Simulation summary

formula; method; VBM of CdS relative to GaAs0.625Sb0.375 [eV]; theoretical energy gap of CdS [eV]; theoretical energy gap of GaAs0.625Sb0.375 [eV]
CdS/GaAs0.625Sb0.375 heterostructure, strained to GaAs0.625Sb0.375 (110); HSE06 with spin–orbit coupling; -1.734; 2.104; 0.757